According to MACE-MPA-0+D3(BJ) (machine-learned potential), CaH2CdO2Cl2 (P3m1) has a shear modulus (Hill average) of 13.66 GPa, a Young's modulus (Hill average) of 36.67 GPa, an elastic constant C11 of 83.57 GPa, an elastic constant C12 of 38.84 GPa, an elastic constant C13 of 25.27 GPa and an elastic constant C33 of 38.10 GPa.
At the MACE-MPA-0 (machine-learned potential) level, ordered BaSe$_{0.75}$Te$_{0.25}$ (Pmmm, no. 47) shows a shear modulus (Hill average) of 21.69 GPa, a Young's modulus (Hill average) of 54.19 GPa, a Poisson's ratio (Hill average) of 0.249, a longitudinal speed of sound in a polycrystal of 3.649 km/s, a transverse speed of sound in a polycrystal of 2.108 km/s and an elastic Debye temperature of 205.7 K.
At the PET-OMAD-S (machine-learned potential) level, CaAsN (P2$_{1}$/m, no. 11) shows a shear modulus (Hill average) of 37.62 GPa, a Young's modulus (Hill average) of 94.20 GPa, a Poisson's ratio (Hill average) of 0.252, a longitudinal speed of sound in a polycrystal of 5.348 km/s, a transverse speed of sound in a polycrystal of 3.080 km/s and an elastic Debye temperature of 388.5 K.
At the MACE-MPA-0 (machine-learned potential) level, InGaAl2As2Sb2 (P2) shows a shear modulus (Hill average) of 25.18 GPa, a Young's modulus (Hill average) of 65.28 GPa, a highest zone-centre vibration of the computed cell of 303.9 cm⁻¹, a Poisson's ratio (Hill average) of 0.296, a Vickers hardness (empirical estimate) of 3.803 GPa and a longitudinal speed of sound in a polycrystal of 4.311 km/s.
According to PET-OMat-S (machine-learned potential), CrTiN (P4/nmm, no. 129) has a shear modulus (Hill average) of 147.0 GPa, a Young's modulus (Hill average) of 365.4 GPa, an elastic constant C11 of 418.0 GPa, an elastic constant C12 of 139.8 GPa, an elastic constant C13 of 134.2 GPa and an elastic constant C33 of 483.7 GPa.
According to DFT (PBEsol), Ba4Zn2Bi3P (Cm) has a shear modulus (Hill average) of 15.99 GPa, a Young's modulus (Hill average) of 41.48 GPa, a Poisson's ratio (Hill average) of 0.297, a longitudinal speed of sound in a polycrystal of 2.917 km/s and a transverse speed of sound in a polycrystal of 1.568 km/s.
According to PET-OMat-S (machine-learned potential), ZnCd3SeS2Te (Cm) has a shear modulus (Hill average) of 16.15 GPa, a Young's modulus (Hill average) of 43.43 GPa, a highest zone-centre vibration of the computed cell of 252.7 cm⁻¹, an energy of mixing from Zn4SeS2Te and Cd4SeS2Te in the Cm structure of 24.69 meV/atom, a Poisson's ratio (Hill average) of 0.345 and a longitudinal speed of sound in a polycrystal of 3.689 km/s.
According to SevenNet-l3i5+D3(BJ) (machine-learned potential), HfSr$_{2}$Se$_{4}$ (Pbam, no. 55) has a shear modulus (Hill average) of 22.15 GPa, a Young's modulus (Hill average) of 58.01 GPa, a Poisson's ratio (Hill average) of 0.310, a longitudinal speed of sound in a polycrystal of 3.749 km/s, a transverse speed of sound in a polycrystal of 1.968 km/s and an elastic Debye temperature of 216.4 K.